DFT results

r²SCAN run on LiSb3O8 (space group P21/c) finished: crystallographic density Dx = 6.11 g/cm3, E_hull (compound itself excluded from the hull) = -58 meV per atom, atomisation energy per atom = 4.32 eV/atom
r²SCAN run on Ga-III finished: crystallographic density Dx = 6.49 g/cm3, atomisation energy per atom = 2.71 eV/atom, total density of states (TDOS) at EF = 0.335 per eV per atom; vs measured: Ga (Cmce): cohesive energy 2.82 eV per atom (heat of atomization); Ga (alpha (A11), Cmce): density 5.91 g/cm³
r²SCAN run on hcp Cd (space group P6₃/mmc) finished: crystallographic density Dx = 8.44 g/cm3, atomisation energy per atom = 1.07 eV/atom, total density of states (TDOS) at EF = 0.229 per eV per atom; vs measured: density 8.65 g/cm³ (distorted hexagonal), cohesive energy 27 kcal/mol (atomization energy)
r2SCAN+U run on Mo₁₁Ta₁₂CuO₄₈ (space group Cmmm) finished: crystallographic density Dx = 7.85 g/cm3, E_hull (compound itself excluded from the hull) = 40 meV per atom